| Compound | Case | Functional | Remark | Initial-state Ga 1s core-level shift (CLS) from the mean Ga binding energy in the defect-free film [eV] | Initial-state gallium 1s core-electron binding energy minus that of the same atom without the defect [eV] |
|---|---|---|---|---|---|
| melt-quenched amorphous InGaZnO4 (quench rate 3 K/ps) | Ga atom (bonded to 4 O; 3.35 Å from the defect) at an O vacancy holding one H (charge -1; as H on metal; the missing O was bonded to 2 In, 1 Ga and 1 Zn; nearest metals In at 1.3 Å, In at 2.1 Å, Ga at 2.3 Å, Zn at 2.7 Å and Ga at 3.4 Å) | DFT (r2SCAN) | not checked against measurements; a learned potential made the glass; metals trap two of the electrons, and in HSE06 such forms are almost never as stable as charge +1; without the cell's charged background, about 0.2 eV higher per unit of positive charge; with the core hole its sign may differ | 0.24 | 0.24 |